Calculated properties

MoOBr(ads) → MoO(ads) + Br(ads) on the Mo(110) surface by harmonic transition-state theory on r2SCAN+rVV10//rev-vdW-DF2 (remark: the same calculation in rev-vdW-DF2 missed its lab check on barriers) -> base-10 logarithm of the forward reaction rate constant in s⁻¹ at 200 °C 9.5, base-10 logarithm of the forward reaction rate constant in s⁻¹ at 300 °C 10.1, base-10 logarithm of the forward reaction rate constant in s⁻¹ at 400 °C 10.5, 300 °C reverse rate constant per site at unit coverages, log10(k/s⁻¹) 10.8
antipolar orthorhombic (Pbca) ZrO2 with Y on 6.25% of the cation sites and compensating vacancies on 1.56% of the O sites, clamped to the polar phase's (111) plane at +1% biaxial strain, in its own lowest orientation, one quasi-random Zr30Y2O63 cell by HSE06 on r2SCAN+rVV10 geometries (remark: not checked against measurements) -> calculated band gap (counting any defect levels) 5.01 eV
α-quartz SiO2 [P3221], Sc on Si's site, charge -1, atom: Si with 4 O at 1.58 to 1.64 Å, 3.2 Å from the defect by r2SCAN ΔSCF (remark: such values missed their lab check; the frozen core may make Si's shifts 10 to 20% too large) -> Si 2p binding energy shift with respect to the pristine bulk -1.52 eV, initial-state Si 2p binding-energy shift with respect to the pristine crystal -1.43 eV, final-state contribution to the Si 2p core-level shift relative to the perfect crystal -0.09 eV
α-alumina [R-3c], aluminum-site silver by r2SCAN with HSE06 band edges (remark: less sure for a partly filled d or f shell; the host's gap may be too narrow) -> (-2/-1) level relative to the valence band maximum 4.05 eV, (-2/-1) level's depth below the conduction band minimum 4.06 eV
the reaction Al(N(CH3)2)2F* → Al(N(CH3)2)F* + N(CH3)2* on Al/Co-terminated CoAl(110) by r2SCAN+rVV10//rev-vdW-DF2 (remark: the same calculation in rev-vdW-DF2 missed its lab check; the barrier may be far too high, as the path may not begin at the reactant's lowest pose; the slab's lower magnetic state isn't used) -> reaction barrier measured from the adsorbed reactant 0.24 eV, Ea,app (from the gas-phase reactant) -2.46 eV
non-crystalline In–Ga–Zn oxide with [In]:[Ga]:[Zn] = 1:3:2, O atom (neighbours Ga at 1.86 Å (which has 3 O), Zn at 2.00 Å (4 O), Zn at 2.10 Å (5 O), In at 2.19 Å (5 O); 2.54 Å from the defect) at an O vacancy (charge +1; the missing O was bonded to 2 Ga and 1 Zn; nearest metals Ga at 1.8 Å, Ga at 1.8 Å, Zn at 2.1 Å, Ga at 2.9 Å and Zn at 3.5 Å) by HSE06 on r2SCAN geometries (remark: not checked against measurements; a learned potential made the glass; this form is never the stable one in HSE06) -> one-third of the trace of the ¹⁷O hyperfine tensor -29.0 MHz, smallest-magnitude ¹⁷O A-tensor principal component -14.3 MHz, principal ¹⁷O hyperfine coupling constant of intermediate magnitude -14.4 MHz, oxygen-17 principal hyperfine parameter A of largest magnitude -58.3 MHz
layered hexagonal Al0.75Sc0.25N doped with 8.33 cat% B, held flat, Al32Sc12B4N48 SQS supercell, one configuration, coherent with wurtzite (0001) at -1% biaxial strain by r2SCAN+rVV10 -> average QTAIM atomic charge of Al 2.51 e, average QTAIM atomic charge of B 2.28 e, average QTAIM atomic charge of Sc 1.86 e, average QTAIM atomic charge of N -2.33 e
gaseous PH2(NCO), name: (isocyanato)phosphine by ωB97M-V without VV10//ωB97X-D3(BJ) -> dipole moment μ 2.16 D